| compound | case | functional | remark | result |
|---|---|---|---|---|
| ZrSSe-on-HfSe2 bilayer, AbC AbC stacked, with the ZrSSe layer ordered Se-Zr-S upward | stacking order: bottom → top, anions: uppercase, in-plane lattices: strained to match | rev-vdW-DF2 | not checked against measurements; sensitive to the choice of valence shells | interlayer spacing between the facing atomic planes 2.990 Å |
| ZrSSe (S-Zr-Se from the bottom) on GaSe bilayer in AbbA BaC stacking | stacking order: bottom → top, anions: uppercase, in-plane lattices: strained to match | optB86b-vdW | not checked against measurements; sensitive to the choice of valence shells | interlayer spacing between the facing atomic planes 3.135 Å |
| bilayer GaSe-structure In2SeTe in AbbA BaaB stacking with Se faces meeting at the interface (Te-In-In-Se below, Se-In-In-Te above) | stacking listed bottom to top, anions in uppercase | optB86b-vdW | not checked against measurements; sensitive to the choice of valence shells | interlayer spacing between the facing atomic planes 3.015 Å |
| a bilayer of GaSe-type Ga2SeTe (Se-Ga-Ga-Te from the bottom) on ZrSe2 in AbC AbbA stacking | sites lettered from the bottom, anions in capitals, strained to a common lattice | optB86b-vdW | not checked against measurements; rough, as the gap is nearly or fully closed; sensitive to the choice of valence shells | interlayer spacing between the facing atomic planes 3.028 Å |
| antiparallel-oriented InS-on-SnSe2 heterobilayer (GaSe-type InS), AbC-AccA | stacking order: bottom → top, anions: uppercase, in-plane lattices: strained to match | optB86b-vdW | not checked against measurements; sensitive to the choice of valence shells | interlayer spacing between the facing atomic planes 3.012 Å |
| a bilayer of α-In2Se3-type In2Te3 (fourfold side down) on α-In2Se3-type In2Te3 (fourfold side up) midway between AcBbA BaAcB and AcBbA CbBaC stacking | sites lettered from the bottom, anions in capitals | optB86b-vdW | not checked against measurements; sensitive to the choice of valence shells | interlayer spacing between the facing atomic planes 3.392 Å |
| parallel bilayer of GaSe-type AlS on GaS in AbbA BccB stacking | stacking order: bottom → top, anions: uppercase, in-plane lattices: strained to match | rev-vdW-DF2 | not checked against measurements | interlayer spacing between the facing atomic planes 3.156 Å; electrostatic potential step (vacuum above minus below) 24.3 mV; interlayer shear mode of rigid layers 18.2 cm-1; interlayer breathing mode of rigid layers 35.6 cm-1 |
| bilayer of SnSSe (S-Sn-Se from the bottom) in AbC AcB stacking | stacking listed bottom to top, anions in uppercase | optB86b-vdW | not checked against measurements; sensitive to the choice of valence shells | interlayer spacing between the facing atomic planes 2.978 Å |
| bilayer of GaSe-type Ga2SeTe (Se-Ga-Ga-Te from the bottom) in AbbA BccB stacking | stacking listed bottom to top, anions in uppercase | DFT (LDA) | not checked against measurements | interlayer spacing between the facing atomic planes 3.150 Å; electrostatic potential step (vacuum above minus below) 540.5 mV; interlayer shear mode of rigid layers 14.9 cm-1; interlayer breathing mode of rigid layers 23.8 cm-1 |
| a bilayer of H-MoSTe (S-Mo-Te from the bottom) on H-MoSTe (Te-Mo-S from the bottom) in AbA BcB stacking | sites lettered from the bottom, anions in capitals | optB86b-vdW | not checked against measurements; sensitive to the choice of valence shells | interlayer spacing between the facing atomic planes 2.930 Å |
| heterobilayer of SnSSe over PtSe2, stacked AbC AcB, with atomic planes S, Sn, Se from the bottom up in the upper layer | stacking order: bottom → top, anions: uppercase, in-plane lattices: strained to match | DFT (LDA) | not checked against measurements; rough, as the gap is nearly or fully closed | interlayer spacing between the facing atomic planes 2.672 Å; electrostatic potential step (vacuum above minus below) 368.3 mV; interlayer shear mode of rigid layers 19.7 cm-1; interlayer breathing mode of rigid layers 25.7 cm-1 |
| CdI2-type ZnBr2 layer stacked antiparallel on ZrSe2 in the AbC AcB configuration | stacking order: bottom → top, anions: uppercase, in-plane lattices: strained to match | r2SCAN+rVV10 | not checked against measurements | interlayer spacing between the facing atomic planes 3.197 Å; electrostatic potential step (vacuum above minus below) 117.8 mV; interlayer breathing mode of rigid layers 29.9 cm-1; electron transfer from the lower layer to the upper -2.82 ×10¹² cm⁻² |